Simulation summary

[HSE06] hexagonal La2O3 (space group P-3m1), C on O's site, net spin 1 μB at charge +5 and 0 μB at charge +4, in a metastable form at charge +4 (remark: one charge is never the lowest (negative U); an unsure charge correction; the host also self-traps holes; such barriers missed their lab check, and real ones can be far lower): hole capture barrier E_b (classical, CCD, initial charge state q = +4) = 0.11 eV, ΔE_b for h⁺ capture (Marcus), initial charge state +4 = 0.14 eV
[DD-r2SCAN] rutile stannic oxide, point defect C_O, spin magnetic moments of 0 and 1 μB in charge states 0 and -1, respectively (remark: one charge is never the lowest (negative U); a lower electronic state was found; such barriers missed their lab check, and real ones can be far lower): classical thermal barrier for electron capture from the 1D configuration-coordinate model, starting charge state 0 = 0.09 eV, non-radiative electron-capture barrier by Marcus theory, starting from charge state 0 = 0.09 eV, hole capture barrier E_b (classical, CCD, initial charge state q = -1) = 0.96 eV, ΔE_b for h⁺ capture (Marcus), initial charge state -1 = 0.86 eV
[r2SCAN] alpha-quartz SiO2 (space group P3221), interstitial F, net spin 0 μB at charge +1 and 1 μB at charge 0, in a metastable form at charge 0 (remark: the same atoms are lower as another defect; such barriers missed their lab check, and real ones can be far lower): hole capture barrier E_b (classical, CCD, initial charge state q = 0) = 0.49 eV
[DD-r2SCAN] cubic Y2O3 (space group Ia-3), Sc on Y's site, on the Y site with 6 O neighbours at a mean 2.28 Å, net spin 0 μB at charge 0 and 1 μB at charge -1 (remark: from an extrapolated curve; such barriers missed their lab check, and real ones can be far lower): classical thermal barrier for electron capture from the 1D configuration-coordinate model, starting charge state 0 = 0.10 eV, non-radiative electron-capture barrier by Marcus theory, starting from charge state 0 = 0.10 eV
[HSE06] C (space group Fd-3m), Ti on C's site, net spin 0 μB at charge 0 and 1 μB at charge -1 (remark: from an extrapolated curve; such barriers missed their lab check, and real ones can be far lower): classical thermal barrier for electron capture from the 1D configuration-coordinate model, starting charge state 0 = 0.27 eV
[DD-r2SCAN] zircon-type hafnium orthosilicate, vanadium substitutional on hafnium, spin magnetic moments of 0 and 1 μB in charge states +1 and 0, respectively (remark: such barriers missed their lab check, and real ones can be far lower): hole capture barrier E_b (classical, CCD, initial charge state q = 0) = 0.09 eV, ΔE_b for h⁺ capture (Marcus), initial charge state 0 = 0.07 eV
[DD-r2SCAN] gallium(III) arsenide, Vac_As–B_Ga center, N↑ − N↓ equivalent to 0 μB at q = +1 and 1 μB at q = 0, higher-lying local minimum at q = 0 (remark: from an extrapolated curve; such barriers missed their lab check, and real ones can be far lower): hole capture barrier E_b (classical, CCD, initial charge state q = 0) = 0.60 eV
[HISS] beta-gallia (space group C2/m, monoclinic), point defect Ta_Ga, 6-fold O-coordinated Ga site, mean distance 2.00 Å, total magnetic moment 0 μB for q = +2 and 1 μB for q = +1 (remark: such barriers missed their lab check, and real ones can be far lower): classical thermal barrier for electron capture from the 1D configuration-coordinate model, starting charge state +2 = 0.01 eV, non-radiative electron-capture barrier by Marcus theory, starting from charge state +2 = 0.01 eV
[HISS] cubic indium sesquioxide, Vac_In–Ga_In center, 6-fold O-coordinated In site (mean distance 2.19 Å) and 6-fold O-coordinated In site (mean distance 2.19 Å), total magnetic moment 2 μB for q = +1 and 1 μB for q = 0 (remark: the same atoms are lower as another defect; such barriers missed their lab check, and real ones can be far lower): classical thermal barrier for electron capture from the 1D configuration-coordinate model, starting charge state +1 = 0.16 eV, non-radiative electron-capture barrier by Marcus theory, starting from charge state +1 = 0.18 eV
[r2SCAN] zinc(II) oxide, point defect Sb_Zn, N↑ − N↓ equivalent to 0 μB at q = +3 and 1 μB at q = +2, higher-lying local minimum at q = +2 (remark: one charge is never the lowest (negative U); from an extrapolated curve; such barriers missed their lab check, and real ones can be far lower): classical thermal barrier for electron capture from the 1D configuration-coordinate model, starting charge state +3 = 0.00 eV, non-radiative electron-capture barrier by Marcus theory, starting from charge state +3 = 0.01 eV, ΔE_b for h⁺ capture (Marcus), initial charge state +2 = 0.01 eV
[HISS] gallium(III) nitride, Mn_Ga–Ca_Ga center, spin magnetic moments of 4 and 5 μB in charge states -1 and -2, respectively (remark: the pair isn't bound at some charges; such barriers missed their lab check, and real ones can be far lower): classical thermal barrier for electron capture from the 1D configuration-coordinate model, starting charge state -1 = 0.13 eV, non-radiative electron-capture barrier by Marcus theory, starting from charge state -1 = 0.16 eV, hole capture barrier E_b (classical, CCD, initial charge state q = -2) = 1.88 eV, ΔE_b for h⁺ capture (Marcus), initial charge state -2 = 0.94 eV
[DD-r2SCAN] baddeleyite (zirconium oxide), point defect Zr_i, spin magnetic moments of 0 and 1 μB in charge states +2 and +1, respectively (remark: a lower electronic state was found; such barriers missed their lab check, and real ones can be far lower): classical thermal barrier for electron capture from the 1D configuration-coordinate model, starting charge state +2 = 0.29 eV, non-radiative electron-capture barrier by Marcus theory, starting from charge state +2 = 0.25 eV
[HSE06] aluminium nitride, point defect Ir_Al, spin magnetic moments of 2 and 3 μB in charge states 0 and -1, respectively (remark: from an extrapolated curve; such barriers missed their lab check, and real ones can be far lower): hole capture barrier E_b (classical, CCD, initial charge state q = -1) = 1.73 eV
[r2SCAN] β-Si3N4 (space group P63/m), Ti on Si's site next to a vacancy of N, on the N site with 3 Si neighbours at a mean 1.74 Å, net spin 0 μB at charge -1 and 1 μB at charge -2, in a metastable form at charge -1 (remark: such barriers missed their lab check, and real ones can be far lower): classical thermal barrier for electron capture from the 1D configuration-coordinate model, starting charge state -1 = 0.61 eV, non-radiative electron-capture barrier by Marcus theory, starting from charge state -1 = 0.55 eV
[HSE06] HfO2 (space group Pca21), interstitial O, net spin 1 μB at charge -1 and 0 μB at charge -2 (remark: one charge is never the lowest (negative U); from an extrapolated curve; such barriers missed their lab check, and real ones can be far lower): hole capture barrier E_b (classical, CCD, initial charge state q = -2) = 0.04 eV
[DD-r2SCAN] zinc-blende SiGe (space group F-43m), Zn on Si's site, an ordered alloy, net spin 2 μB at charge 0 and 1 μB at charge -1 (remark: the spin is unsure; depends on the cell's size; from an extrapolated curve; such barriers missed their lab check, and real ones can be far lower): hole capture barrier E_b (classical, CCD, initial charge state q = -1) = 0.24 eV
[HSE06] HfZrO4 (space group Pc), interstitial N, net spin 0 μB at charge +1 and 1 μB at charge 0 (remark: one vibration describes it poorly; the host also self-traps holes; such barriers missed their lab check, and real ones can be far lower): hole capture barrier E_b (classical, CCD, initial charge state q = 0) = 0.14 eV
[r2SCAN] 4H-carborundum, Al_Si–Al_Si center, at two h-type Si lattice sites, spin moment 1 μB in the -1 charge state and 0 μB in the -2 charge state (remark: the pair isn't bound at some charges; such barriers missed their lab check, and real ones can be far lower): classical thermal barrier for electron capture from the 1D configuration-coordinate model, starting charge state -1 = 2.11 eV, ΔE_b for h⁺ capture (Marcus), initial charge state -2 = 0.20 eV
[r2SCAN] α-Al2O3 (space group R-3c), Co on Al's site, net spin 2 μB at charge 0 and 3 μB at charge -1, in a metastable form at charge 0 (remark: a lower electronic state was found; from an extrapolated curve; such barriers missed their lab check, and real ones can be far lower): hole capture barrier E_b (classical, CCD, initial charge state q = -1) = 0.30 eV
[HISS] elemental silicon, In_Si–Ga_Si center, spin magnetic moments of 1 and 0 μB in charge states -1 and -2, respectively (remark: the pair isn't bound at some charges; such barriers missed their lab check, and real ones can be far lower): classical thermal barrier for electron capture from the 1D configuration-coordinate model, starting charge state -1 = 0.01 eV, non-radiative electron-capture barrier by Marcus theory, starting from charge state -1 = 0.01 eV, ΔE_b for h⁺ capture (Marcus), initial charge state -2 = 1.48 eV
[HSE06] BN (space group F-43m), N on B's site, net spin 1 μB at charge -1 and 0 μB at charge -2, in a metastable form at charge -2 (remark: such barriers missed their lab check, and real ones can be far lower): classical thermal barrier for electron capture from the 1D configuration-coordinate model, starting charge state -1 = 0.07 eV, non-radiative electron-capture barrier by Marcus theory, starting from charge state -1 = 0.06 eV
[DD-r2SCAN] rutile titania (space group P42/mnm, tetragonal), point defect Ir_Ti, spin magnetic moments of 2 and 3 μB in charge states +3 and +2, respectively (remark: the spin is unsure; depends on the cell's size; such barriers missed their lab check, and real ones can be far lower): classical thermal barrier for electron capture from the 1D configuration-coordinate model, starting charge state +3 = 2.28 eV
[DD-r2SCAN] indium(III) phosphide, point defect Mn_In, spin magnetic moments of 4 and 5 μB in charge states 0 and -1, respectively (remark: depends on the cell's size; from an extrapolated curve; such barriers missed their lab check, and real ones can be far lower): classical thermal barrier for electron capture from the 1D configuration-coordinate model, starting charge state 0 = 2.18 eV, hole capture barrier E_b (classical, CCD, initial charge state q = -1) = 0.18 eV
[HISS] indium gallium zinc oxide (space group P2/m, monoclinic), F_i–W_In center, with an ordered cation distribution, In sublattice site surrounded by 6 O at 2.19 Å on average, net spin moment 0 μB when the charge is +2 and 1 μB when it is +1, in a metastable geometry when it is +1 (remark: from an extrapolated curve; such barriers missed their lab check, and real ones can be far lower): classical thermal barrier for electron capture from the 1D configuration-coordinate model, starting charge state +2 = 0.00 eV